Task: estimate the a dielectric-dependent hybrid + spin-orbit coupling result for the PbHfO3/PbZr0.25Sn0.75O3 interface, coherently strained to (001)-oriented PrScO3 (remark: this method failed a lab check: barrier for electrons).
Answer: conduction band offset Ec(PbZr0.25Sn0.75O3) − Ec(PbHfO3) -0.370 eV

Q: What does r2SCAN with hybrid band edges give for an amorphous Lu2O3 gate dielectric on Si (001) (remark: a learned potential made the glass; this method failed its lab check)?
A: The valence band offset (barrier for holes) is 2.68 eV and the barrier from the valence band of Si to the conduction band of Lu2O3 is 2.94 eV.
Measurements on the interface of Si with Lu2O3 find a valence band offset of 2.6 eV (in size, film, internal photoemission).